Task: estimate the r²SCAN+rVV10//rev-vdW-DF2 result for NO adsorbed on Rh(111) precovered with 2.5 Me-amd per nm² (1.57 nm² cell, Me-amd: N,N'-dimethylacetamidinate) (remark: the same calculation in rev-vdW-DF2 missed its lab check on clean surfaces; the slab's lower magnetic state isn't used).
Answer: adsorption energy (negative if bound) -3.00 eV

Q: What does HSE06-D3//r²SCAN+rVV10 give for HNMe2 adsorbed on hydroxylated monoclinic ZrO2(-111), with 2.3 terminal OH, 2.3 bridging OH and 2.3 H2O per nm² (coverage 0.75 × 10¹⁴ cm⁻², molecular state) (remark: not checked against measurements)?
A: The adsorption energy (negative if bound) is -1.26 eV.

Q: What does rev-vdW-DF2 give for SiHCl3 adsorbed on Co/Si-terminated CoSi(100) precovered with 3.2 Me-amd per nm² (1.56 nm² cell, Me-amd: N,N'-dimethylacetamidinate) (remark: this method missed its lab check on clean surfaces; the layer has a lower arrangement that the search missed)?
A: The adsorption energy (negative if bound) is -0.56 eV.

Q: What does r²SCAN+rVV10 give for aniline adsorbed on amorphous Si3N4 with 4.3 F and 4.3 NH per nm² (coverage 0.86 × 10¹⁴ cm⁻², molecular state) (remark: not checked against measurements; one small patch, and a learned potential made the glass; the surface is metastable, as it has a lower form)?
A: The adsorption energy (negative if bound) is -0.91 eV.

Q: What does optB88-vdW//rev-vdW-DF2 give for Pt(CH3)2(CO)2 adsorbed on Si-terminated PtSi(011) (axes b < a < c) precovered with 3.8 CH3 per nm² (surface cell area 1.58 nm²) (remark: the same calculation in rev-vdW-DF2 missed its lab check on clean surfaces)?
A: The adsorption energy (negative if bound) is -1.39 eV.

Q: What does rev-vdW-DF2 give for CH3 adsorbed on the MeCp-precovered Ru(0001) surface (1.9 MeCp/nm²) (surface cell area 1.59 nm²) (remark: this method missed its lab check on clean surfaces)?
A: The adsorption energy (negative if bound) is -2.31 eV.

Task: estimate the rev-vdW-DF2 result for atomic F adsorbed on Ru/Si-terminated CsCl-type RuSi(110) precovered with 15.4 F per nm² (surface cell area 0.97 nm²) (remark: this method missed its lab check on clean surfaces; the surface itself rearranges; the layer rearranges into a lower form than its reference; an adsorbed state may be short-lived; the layer has a lower arrangement that the search missed; the search may have missed a lower arrangement of the layer; may include a further rebuilding of the surface; the layer is metastable).
Answer: adsorption energy (negative if bound) -3.98 eV

Task: estimate the r²SCAN+rVV10//rev-vdW-DF2 result for N2H4 on N(CH3)2-precovered Mo(110) (4.5 N(CH3)2/nm²) (surface cell area 1.12 nm²) (remark: the same calculation in rev-vdW-DF2 missed its lab check on clean surfaces; the layer rearranges into a higher form than its reference, and a lower one may exist).
Answer: adsorption energy (negative if bound) -0.77 eV and change in adsorption energy from the clean surface (positive if weaker) 1.10 eV

Task: estimate the HSE06-D3//r²SCAN+rVV10 result for PH3 on bare germanium(111), (2×2) with adatoms and rest atoms (coverage 0.60 × 10¹⁴ cm⁻², molecular state) (remark: the same calculation in r2SCAN+rVV10 missed its lab check).
Answer: adsorption energy (negative if bound) -0.46 eV

Task: estimate the RPBE//rev-vdW-DF2 result for Ru(CO)4 on Al-terminated RuAl(100) with a preadsorbed CH3 density of 5.6 × 10¹⁴ cm⁻² (surface cell area 1.07 nm²) (remark: the same calculation in rev-vdW-DF2 missed its lab check on clean surfaces; the layer rearranges into a higher form than its reference, and a lower one may exist).
Answer: adsorption energy (negative if bound) 0.57 eV

Q: What does ωB97M-V//r²SCAN+rVV10 give for Si2Cl6/α-cristobalite SiO2(101) with 4.9 F nm⁻² (coverage 0.61 × 10¹⁴ cm⁻², molecular state) (remark: not checked against measurements)?
A: The adsorption energy (negative if bound) is -0.53 eV.

Task: estimate the RPBE//rev-vdW-DF2 result for SiH2Cl2 adsorbed on Si-terminated NiSi2(111) precovered with 5.2 CH2CHCH2 per nm² (1.15 nm² cell) (remark: the same calculation in rev-vdW-DF2 missed its lab check on clean surfaces; the surface itself rearranges; the layer has a lower arrangement that the search missed; the search may have missed a lower arrangement of the layer).
Answer: adsorption energy (negative if bound) 0.17 eV and change in adsorption energy from the clean surface (positive if weaker) -0.02 eV

Q: What does optB88-vdW//rev-vdW-DF2 give for SiCl2 adsorbed on Si-terminated tetragonal WSi2(112) precovered with 4.8 N per nm² (1.24 nm² cell) (remark: the same calculation in rev-vdW-DF2 missed its lab check on clean surfaces; the surface itself rearranges; the layer has a lower arrangement that the search missed)?
A: The adsorption energy (negative if bound) is -2.18 eV and the change in adsorption energy from the clean surface (positive if weaker) is 0.00 eV.

Q: What does r²SCAN+rVV10 give for Ta(NMe2)5 adsorbed on amorphous HfO2 with 6.7 F per nm² (coverage 0.84 × 10¹⁴ cm⁻², molecular state) (remark: not checked against measurements; one small patch, and a learned potential made the glass; the surface is metastable, as it has a lower form; a bond of the surface opens)?
A: The adsorption energy (negative if bound) is -1.85 eV.

Q: What does RPBE//rev-vdW-DF2 give for AlH3(N(CH3)3) adsorbed on Al-terminated θ-CuAl2(001) precovered with 2.2 Me-amd per nm² (1.83 nm² cell, Me-amd: N,N'-dimethylacetamidinate) (remark: the same calculation in rev-vdW-DF2 missed its lab check on clean surfaces; the layer has a lower arrangement that the search missed)?
A: The adsorption energy (negative if bound) is 0.72 eV.

Task: estimate the rev-vdW-DF2 result for adsorbed C2H2 on Si-terminated Mo3Si(110) carrying 11.8 pre-adsorbed N per nm² (surface cell area 1.35 nm²) (remark: this method missed its lab check on clean surfaces; the surface itself rearranges; the layer rearranges into a higher form than its reference, and a lower one may exist; the layer has a lower arrangement that the search missed; may include a further rebuilding of the surface).
Answer: adsorption energy (negative if bound) -2.28 eV and change in adsorption energy from the clean surface (positive if weaker) 0.02 eV

Task: estimate the HSE06-D3//r²SCAN+rVV10 result for MoO2Cl2 adsorbate on 4H-SiC(000-1) with a complete C–H termination layer (coverage 1.02 × 10¹⁴ cm⁻², molecular state) (remark: not checked against measurements; the gap nearly closes, so it's sensitive to the cell and method).
Answer: adsorption energy (negative if bound) -0.55 eV

Q: What does r²SCAN+rVV10 give for MeOH adsorbed on GaN(0001), with three Cl for every four top Ga atoms (coverage 0.95 × 10¹⁴ cm⁻², molecular state) (remark: not checked against measurements; the slab has an unscreened polarization field; at best metastable, as a reacted form is lower in r2SCAN+rVV10)?
A: The adsorption energy (negative if bound) is -0.64 eV.

Q: What does HSE06-D3//r²SCAN+rVV10 give for SiMe3(NHSiMe3) adsorbed on bare rutile TiO2(110) (coverage 0.87 per nm², intact) (remark: not checked against measurements; depends on the slab's thickness)?
A: The adsorption energy (negative if bound) is -1.69 eV.

Task: estimate the r²SCAN+rVV10//rev-vdW-DF2 result for SiH3N(CH3)2 adsorbed on Si-terminated CoSi2(111) precovered with 1.3 iPr-amd per nm² (1.49 nm² cell, iPr-amd: N,N'-diisopropylacetamidinate) (remark: the same calculation in rev-vdW-DF2 missed its lab check on clean surfaces; it may split as it lands).
Answer: adsorption energy (negative if bound) -0.45 eV

Task: estimate the rev-vdW-DF2 result for Si2Cl6* on Si-terminated tetragonal MoSi2(112) precovered with 16.9 Si*/nm² (surface cell area 1.24 nm²) (remark: this method missed its lab check on clean surfaces; the surface itself rearranges; the layer rearranges into a lower form than its reference; the layer has a lower arrangement that the search missed).
Answer: adsorption energy (negative if bound) -0.66 eV and change in adsorption energy from the clean surface (positive if weaker) -0.08 eV

Task: estimate the r²SCAN+rVV10//rev-vdW-DF2 result for SiH2Cl2 adsorbed on Si-terminated IrSi(011) (axes b < a < c) precovered with 2.5 CH2CHCH2 per nm² (surface cell area 1.57 nm²) (remark: the same calculation in rev-vdW-DF2 missed its lab check on clean surfaces).
Answer: adsorption energy (negative if bound) -0.39 eV